DFT results

AlCu intermetallic, (11-20) film, ≈10 Å thick, Al → Ga substitution at the outermost Al sites by PBEsol (remark: doubtful) -> height between the outermost atoms 8.357 Å
Ga<sub>5</sub>AlN<sub>6</sub> (gallium aluminum nitride) [P31m, trigonal], (10-10) surface plane, thickness t = 4.8 Å by PET-OMAD-S+D3(BJ) (machine-learned potential) -> surface energy 2.31 J/m2
Ge1 Si5 [P-3m1, trigonal] by B3LYP (remark: doubtful) -> calculated widest gap near the Fermi level 1.939 eV, calculated gap between filled and empty levels 1.939 eV
scandium phosphide (ScP) [P6<sub>3</sub>/mmc, hexagonal], (11-20) surface plane, thickness t = 9.2 Å by PBEsol -> surface energy 1.61 J/m2
Ge3 Si2 Sn1 [Pmn2<sub>1</sub>, orthorhombic] by PBE -> lowest optical phonon at the zone centre (negative if imaginary) 56.77 cm⁻¹
ordered Si<sub>0.75</sub>Ge<sub>0.25</sub>O<sub>2</sub> [C2, monoclinic] by PBEsol -> energy of mixing from SiO2 and GeO2 in the P41212 structure 6.799 meV/atom
Pb2 Se3 Sn4 Te3 [P2/m, monoclinic] by SevenNet-0 (machine-learned potential) -> energy of formation -0.42 eV/atom
C2 Si1 Ta1 [P3m1, trigonal], N<sub>C</sub> (site 1 of 6), substituted fraction x = 1/24 by r²SCAN+D3(BJ)-ATM -> substitution energy -1.09 eV
Cr2BrCl5, sheet by PBE (remark: doubtful) -> electron affinity 4.50 eV
copper(I) oxide (Cu<sub>2</sub>O) [Cmme, orthorhombic], N<sub>O</sub>, +2.4% equibiaxial strain parallel to (110), N doping level 25% by PBE (remark: doubtful) -> lattice constant a 5.762 Å
ordered Ba<sub>0.75</sub>Sr<sub>0.25</sub>S [Pm-3m, cubic] by PBE -> volume 32.2 Å³/atom
CdHg<sub>2</sub>S<sub>3</sub> (cadmium mercury sulfide) [P3m1, trigonal], (11-20) surface plane, thickness t = 8.5 Å by HSE06 -> calculated band gap 1.71 eV
Lu<sub>2</sub>TaNbO<sub>8</sub> (lutetium tantalum niobium oxide) [Immm, orthorhombic] by MACE-MPA-0 (machine-learned potential) -> shear modulus (Hill average) 81.92 GPa, Young's modulus (Hill average) 213.0 GPa, highest zone-centre vibration of the computed cell 773.0 cm⁻¹, Poisson's ratio (Hill average) 0.300, longitudinal speed of sound in a polycrystal 5.992 km/s, transverse speed of sound in a polycrystal 3.203 km/s
(100) rutile-type silica surface, thickness t = 4.2 Å by HSE06@PBE -> ionization energy 10.25 eV; vs experiment: SiO2 (amorphous): ionisation energy 9.4 eV
cementite (Fe3C) [Pnma] by PBE -> lattice constant a 5.020 Å, lattice constant b 6.730 Å, lattice constant c 4.476 Å, density 7.887 g/cm³, mean distance to the nearest neighbour 1.972 Å, shortest distance between two atoms 1.956 Å; vs experiment: a = 5.09 Å (oP16, on the paper's own axes), density 7694 kg/m³ (298 K)
Heusler MnCo<sub>2</sub>Ge, neutral Ge<sub>Co</sub>, pure-element reservoirs, 32-atom supercell by PBE (remark: doubtful) -> defect formation energy 2.37 eV
O6 Sb1 Sr2 V1 [Fm-3m, cubic] by PBEsol -> volume 12.4 Å³/atom
Sn3PbSi4C5Ge3 [Pm] by MACE-MPA-0 (machine-learned potential) -> transverse speed of sound in a polycrystal 2.416 km/s, elastic Debye temperature 311.0 K
(001) ullmannite nickel antimony sulfide surface, thickness t = 5.9 Å by r²SCAN -> work function 4.68 eV
Mo3WSi8 [Immm], (010) surface, 11.7 Å film by PBEsol -> mean distance to the nearest neighbour 2.542 Å, distance between the film's outermost nuclei 10.21 Å, shortest distance between two atoms 2.493 Å
Y2TaNbO8 [P1] by PBEsol -> mean distance from Ta to its 7 nearest neighbours 2.058 Å
In2AlAs3 [Cm], Hg substituting for Al, 1 in 5 by PBEsol (remark: doubtful) -> substitution energy 1.58 eV
TiNbAlC (titanium niobium aluminum carbide) [P-6m2, hexagonal], neutral Al<sub>C</sub>, 32-atom supercell at +0.5% (0001) epitaxial strain by PBEsol -> density of states within about 0.4 eV of the Fermi level 0.377 states/eV per atom
PdPtGe (palladium platinum germanide) [P1, triclinic], neutral Pt<sub>Pd</sub> (site 3 of 3), periodic cell with 27 atoms by PBEsol -> density of states within about 0.4 eV of the Fermi level 0.221 states/eV per atom
bismuth antimonide (BiSb) [R3m, rhombohedral], (11-20) surface plane, thickness t = 8.9 Å by PBE -> ionization energy 4.30 eV
Hg<sub>2</sub>Al<sub>3</sub>InTe<sub>8</sub> (mercury aluminum indium telluride) [C2, monoclinic] by PBEsol+D3 -> hole mass (harmonic mean over directions) 0.207 m_e, energy of mixing from HgAl2Te4 and HgIn2Te4 in the I-4 structure 5.411 meV/atom
Rb2CaHfSe4 [C2/m] by HSE06@PBE -> calculated band gap 1.94 eV
(100) orthorhombic lanthanum gallate surface, thickness t = 8.3 Å by PET-MAD-S 1.6 (machine-learned potential) -> surface energy 1.34 J/m2
NbWMoS<sub>6</sub> (niobium tungsten molybdenum sulfide) [Cm, monoclinic] by PBEsol (remark: doubtful: it includes the strain energy of another functional's geometry) -> energy of formation -1.01 eV/atom
(110) zinc-blende gallium nitride surface, thickness t = 9.5 Å by r²SCAN (remark: doubtful: it includes the strain energy of another functional's geometry) -> surface energy 2.16 J/m2
indium(I) bromide (InBr) [Cmcm, orthorhombic] by rev-vdW-DF2 -> mean electron mass 0.22 m_e
InAl2NP2 [P3m1] by PBE -> volume 19.0 Å³/atom